Computed values

Q: What does HSE06-D3(BJ)//r2SCAN+rVV10 give for the reaction Hf(C2H5)2* + 2 Cl* → Hf vacancy + HfCl2(C2H5)2(g) at a top Hf atom (originally bonded to 4 O and 3 Cl) on chlorinated m-HfO2(-111) with 9.2 Cl/nm² (1.31 nm² slab cell) (remark: not checked against measurements; includes the strain of a crowded layer; may include a rearrangement of the surface)?
A: The ΔE_des of the etch product is 2.08 eV.

Task: estimate the LAK on r2SCAN geometries result for a Zn atom (bonded to 5 O at 1.93 to 2.27 Å) in amorphous InGaZnO_x (In/Ga/Zn molar ratio 1/1/2) (quenched, defect-free, sample ID 3) (remark: such values missed their lab check; a learned potential made the glass).
Answer: ⁶⁷Zn NMR quadrupolar coupling parameter C_Q 15.2 MHz

Q: What does PBE0-D3(BJ) give for the gas-phase reaction MoCpH(CO)3 + H2 → MoH2(CO)3 + CpH (remark: not checked against measurements; the saddle lies below the separated products; oxidative addition wasn't searched)?
A: The single-step enthalpy barrier at 298 K from separated reactants is 239.4 kJ/mol and the activation entropy at 298 K and 1 bar for a single step, relative to separated reactants is -113 J/(mol K).

Task: estimate the LAK on r2SCAN geometries result for a Ga atom (bonded to 5 O at 1.84 to 2.08 Å) (the higher in coupling of 2 such) in amorphous InGaZnO_x (In/Ga/Zn molar ratio 1/3/2) (quenched, defect-free, sample ID 3) (remark: such values missed their lab check; a learned potential made the glass).
Answer: ⁷¹Ga quadrupolar coupling constant C_Q -9.8 MHz

Task: estimate the PBEsol + Kubo-Greenwood result for amorphous solid Cu80C20 (melt-quenched, static structure) (remark: the same calculation in r2SCAN missed its lab check on glasses; some light atoms bonded to each other; not fully relaxed; a learned potential made the glass).
Answer: ρ_res 139 μΩ·cm

Q: What does transition-state theory on CCSD(T)//PBE0-D3(BJ) give for the gas-phase reaction SnH3(NiPr2) → SnH4 + iPrN=CMe2 (remark: not checked against measurements)?
A: The log10 of the HPL rate constant k∞ in s⁻¹ at 200 °C is -13.9, the log10 of the HPL rate constant k∞ in s⁻¹ at 300 °C is -9.1 and the log10 of the HPL rate constant k∞ in s⁻¹ at 400 °C is -5.7.

Q: What does ωB97M-V//ωB97X-D3(BJ) give for the gas-phase ion-pair formation e⁻ + InH2(NEtMe) → InH(NEtMe)⁺ + H⁻ + e⁻ (remark: not checked against measurements)?
A: The thermodynamic threshold energy at 0 K is 8.52 eV.

Q: What does r2SCAN ΔSCF give for an O atom (neighbours Ga at 1.81 Å (which has 4 O), Zn at 1.94 Å (4 O), Ga at 1.98 Å (4 O); 2.94 Å from the defect) at an O vacancy (charge 0; the missing O was bonded to 1 In, 1 Ga and 2 Zn; nearest metals Ga at 1.6 Å, Zn at 1.7 Å, In at 2.4 Å, Zn at 2.6 Å and Zn at 3.3 Å) in amorphous InGaZnO_x (In/Ga/Zn molar ratio 1/1/4) (remark: not checked against measurements; a learned potential made the glass)?
A: The O 1s BE shift vs. mean O BE of the defect-free film is -0.33 eV.